Gd4Te7 (P-4m2); r2SCAN meta-GGA; E_form: -1.47 eV/atom